Computed values

## gaseous WH2F3, name: trifluorodihydridotungsten
r2SCAN-D4//ωB97X-D3(BJ) results
remark: not checked against measurements; a ground state's spin is unsure
adiabatic electron affinity (AEA): 2.05 eV
anion vertical detachment energy: 2.36 eV

## gaseous GeH3(OMe), name: methoxygermane
r2SCAN-D4//ωB97X-D3(BJ) results
remark: not checked against measurements; the ion is at best metastable
adiabatic electron affinity (AEA): -0.47 eV
anion vertical detachment energy: 1.21 eV

## gaseous CuCl(C2Me2), name: (2-butyne)chlorocopper
r2SCAN-D4//ωB97X-D3(BJ) results
remark: not checked against measurements
adiabatic electron affinity (AEA): 0.60 eV
anion vertical detachment energy: 2.36 eV

## gaseous CH2ClBr, name: bromochloromethane
PBE0-D3(BJ)//ωB97X-D3(BJ) results
remark: not checked against measurements
adiabatic electron affinity for forming the anion as weakly bound fragments: 0.94 eV

## gaseous CH, name: methylidyne
PBE0-D3(BJ)//ωB97X-D3(BJ) results
remark: this method's mean absolute error is over its lab check's limit
adiabatic electron affinity (AEA): 1.39 eV

## gaseous EtCp, name: ethylcyclopentadienyl radical
r2SCAN-D4//ωB97X-D3(BJ) results
remark: this method's mean absolute error is over its lab check's limit
adiabatic electron affinity (AEA): 1.57 eV

## gaseous ZnEt(OEt), name: ethoxo(ethyl)zinc
PBE0-D3(BJ)//ωB97X-D3(BJ) results
remark: not checked against measurements; the ion is at best metastable
adiabatic electron affinity (AEA): -0.05 eV
anion vertical detachment energy: 0.81 eV

## gaseous HfCpCl2, name: dichloro(cyclopentadienyl)hafnium
PBE0-D3(BJ)//ωB97X-D3(BJ) results
remark: not checked against measurements; a ground state's spin is unsure
adiabatic electron affinity (AEA): 0.68 eV
anion vertical detachment energy: 0.81 eV

## gaseous IrOF3, name: trifluorooxoiridium
CCSD(T)//ωB97X-D3(BJ) results
remark: not checked against measurements; a ground state's spin is unsure
adiabatic electron affinity (AEA): 4.01 eV
anion vertical detachment energy: 4.54 eV

## gaseous CH3NCCHC(O)CH3
ωB97M-V//ωB97X-D3(BJ) results
remark: not checked against measurements
adiabatic electron affinity (AEA): 0.26 eV

## gaseous ZrCp(NH2), name: amido(cyclopentadienyl)zirconium
PBE0-D3(BJ)//ωB97X-D3(BJ) results
remark: not checked against measurements; a ground state's spin is unsure
adiabatic electron affinity (AEA): 0.28 eV
anion vertical detachment energy: 0.30 eV

## gaseous Ta(NtBu)H2, name: (tert-butylimido)dihydridotantalum
PBE0-D3(BJ)//ωB97X-D3(BJ) results
remark: not checked against measurements; a ground state's spin is unsure
adiabatic electron affinity (AEA): 0.85 eV
anion vertical detachment energy: 1.19 eV

## gaseous RuOF3, name: trifluorooxoruthenium
CCSD(T)//ωB97X-D3(BJ) results
remark: not checked against measurements; a ground state's spin is unsure
adiabatic electron affinity (AEA): 3.57 eV
anion vertical detachment energy: 3.86 eV

## gaseous Hacac, name: acetylacetone (enol)
CCSD(T)//ωB97X-D3(BJ) results
remark: more diffuse functions might bind the anion more; the ion is at best metastable; a dipole-bound anion wouldn't show in this basis
adiabatic electron affinity (AEA): -0.15 eV

## gaseous CH2NH2, name: aminomethyl radical
ωB97M-V//ωB97X-D3(BJ) results
remark: the ion is at best metastable
adiabatic electron affinity (AEA): -0.55 eV

## gaseous RuClBr3, name: tribromochlororuthenium
B2GP-PLYP-D3(BJ)//ωB97X-D3(BJ) results
remark: not checked against measurements; a ground state's spin is unsure
adiabatic electron affinity (AEA): 3.61 eV
anion vertical detachment energy: 4.35 eV

## gaseous GeH3F, name: fluorogermane
B2GP-PLYP-D3(BJ)//ωB97X-D3(BJ) results
remark: not checked against measurements; the ion is at best metastable
adiabatic electron affinity (AEA): -0.51 eV
anion vertical detachment energy: 1.40 eV

## gaseous CH3CH2CH2CH2PO2OH
ωB97M-V//ωB97X-D3(BJ) results
remark: not checked against measurements
adiabatic electron affinity (AEA): 4.01 eV

## gaseous BiF2, name: bismuth difluoride
PBE0-D3(BJ)//ωB97X-D3(BJ) results
remark: not checked against measurements; a ground state's spin is unsure
adiabatic electron affinity (AEA): 1.78 eV
anion vertical detachment energy: 2.87 eV

## gaseous SnMe3(OH), name: hydroxotrimethyltin
r2SCAN-D4//ωB97X-D3(BJ) results
remark: not checked against measurements; the ion is at best metastable
adiabatic electron affinity (AEA): -0.22 eV
anion vertical detachment energy: 1.07 eV

## gaseous StBu, name: tert-butanethiyl radical
ωB97M-V//ωB97X-D3(BJ) results
adiabatic electron affinity (AEA): 2.04 eV

## gaseous Ru(acac)(CO), name: (acetylacetonato)(carbonyl)ruthenium
ωB97M-V//ωB97X-D3(BJ) results
remark: not checked against measurements; a ground state's spin is unsure
adiabatic electron affinity (AEA): 1.11 eV

## gaseous AlMe2(iBu), name: isobutyldimethylaluminium
B2GP-PLYP-D3(BJ)//ωB97X-D3(BJ) results
remark: not checked against measurements; the ion is at best metastable
adiabatic electron affinity (AEA): -0.07 eV
anion vertical detachment energy: 0.65 eV

## gaseous Rh(NH2)(OAc), name: (acetato)(amido)rhodium
ωB97M-V//ωB97X-D3(BJ) results
remark: not checked against measurements
adiabatic electron affinity (rearranged anion): 1.64 eV